{"formula": "Ge", "sg": "Fd-3m, cubic", "case": "[111] tensile test at a constant confining pressure of 8 GPa, other stresses relaxed, stress and strain measured from the hydrostatically compressed state", "xc": "HSE06 on r2SCAN geometries", "remark": "not checked against measurements; a rough estimate, from a coarse k-mesh", "ideal strength in tension, estimated at the strain where the r2SCAN stress peaks [GPa]": 23.7}